{"compound": "Y2SnS", "space_group": "I4_1/amd", "method": "r²SCAN", "crystallographic density Dx [g/cm^3]": 5.251, "nearest-neighbor distance averaged over all atoms [Å]": 2.869, "lattice constant a [Å]": 5.951, "lattice parameter c [Å]": 11.74, "mean Sn–neighbor distance (6 nearest neighbors) [Å]": 2.997}
{"compound": "Pt2Te (11-20)", "space_group": "P6_3/mmc", "system": "7.8 Å film", "method": "r²SCAN", "nearest-neighbor distance averaged over all atoms [Å]": 2.599, "slab thickness between the outermost nuclei [Å]": 6.116, "shortest interatomic distance [Å]": 2.540}
{"compound": "TaV5C6", "space_group": "C2/m", "system": "neutral C vacancy (site 2 of 2), 36-atom cell", "method": "HISS", "DOS within ~0.4 eV of EF [states/eV per atom]": 0.374}
{"compound": "YScIn2N4", "space_group": "I-4m2", "method": "HSE06", "calculated Eg (direct) [eV]": 2.324}
{"compound": "Tl2SnF2BrCl3", "space_group": "C2", "method": "LDA", "effective mass of electrons [m0]": 0.80}
{"compound": "TiVMo2N4 (11-20)", "space_group": "P3m1", "system": "7.0 Å film", "method": "AM05", "remark": "doubtful: it includes the strain energy of another functional's geometry", "surface energy [J m⁻²]": 2.79}
{"compound": "RhPd4Ni4", "system": "film, in (100) orientation,, about 8 Å thick (on the ordered crystal's own axes), with Co for the outermost Ni", "method": "PBEsol", "nearest-neighbor distance averaged over all atoms [Å]": 2.484, "vertical height h between the lowest and highest atoms [Å]": 6.727, "nearest-neighbor distance between a substituted site and the rest of the film [Å]": 2.410}
{"compound": "Ir2O2F3", "system": "(001) film, about 11 Å thick (on the ordered crystal's own axes), with Cl for the outermost F", "method": "LDA", "WF [eV]": 6.35}